Q: What does HSE06 hybrid DFT give for the Fe_Mg defect in Ba2MgRuO6 (Fm-3m) (1 out of 4) (remark: not the ground state; doubtful: the run may have ended in a false, metastable or unconverged electronic or spin state)?
A: The ΔE_sub is -0.35 eV.